Simulation summary

AlAu₂Hf (P6₃/mmc)
functional: PBEsol
elastic constant C33: 254.4 GPa
elastic constant C44: 58.82 GPa
Poisson's ratio (Hill average): 0.340
longitudinal speed of sound in a polycrystal: 4.100 km/s
transverse speed of sound in a polycrystal: 2.017 km/s
elastic Debye temperature: 257.7 K

Mn₂Sr₃O₈ (R3̄m)
functional: PBEsol
elastic constant C33: 199.8 GPa
elastic constant C44: 36.69 GPa
highest zone-centre vibration of the computed cell: 863.0 cm⁻¹
largest spin moment on one atom: 1.439 μB
Poisson's ratio (Hill average): 0.315
longitudinal speed of sound in a polycrystal: 5.446 km/s

Zr₄S₃SeTe₄ (P3m1)
functional: r²SCAN+rVV10
elastic constant C33: 32.33 GPa
elastic constant C44: 7.23 GPa
Poisson's ratio (Hill average): 0.257

YAu3B2 (P6/mmm)
functional: PBEsol
elastic constant C33: 241.5 GPa
elastic constant C44: 70.82 GPa
Drude plasma energy (mean over directions): 5.670 eV
Drude plasma energy (in the basal plane): 5.055 eV
Drude plasma energy (along c): 6.732 eV
resistivity times mean free path, ρλ (mean over directions): 9.727 10⁻¹⁶ Ω m²

Mo₄NbTi (P3̄m1)
functional: PBEsol
elastic constant C33: 293.9 GPa
elastic constant C44: 100.5 GPa
Poisson's ratio (Hill average): 0.345
longitudinal speed of sound in a polycrystal: 6.053 km/s
transverse speed of sound in a polycrystal: 2.942 km/s
elastic Debye temperature: 394.0 K

AgAu₃Sc₂ (P4mm)
functional: PBEsol
elastic constant C33: 238.9 GPa
elastic constant C44: 59.33 GPa
Drude plasma energy (mean over directions): 4.228 eV
Drude plasma energy (in the basal plane): 4.578 eV
Drude plasma energy (along c): 3.422 eV
resistivity times mean free path, ρλ (mean over directions): 17.45 10⁻¹⁶ Ω m²

SrMg2Zn2Ga2 (R-3m)
functional: PBEsol
elastic constant C33: 80.51 GPa
elastic constant C44: 34.96 GPa
Poisson's ratio (Hill average): 0.188
longitudinal speed of sound in a polycrystal: 4.735 km/s
transverse speed of sound in a polycrystal: 2.934 km/s
elastic Debye temperature: 350.2 K

ZrNbCSn (P3̄m1)
functional: PBEsol
elastic constant C33: 260.9 GPa
elastic constant C44: 111.9 GPa
Poisson's ratio (Hill average): 0.255
longitudinal speed of sound in a polycrystal: 5.889 km/s
transverse speed of sound in a polycrystal: 3.376 km/s
elastic Debye temperature: 438.5 K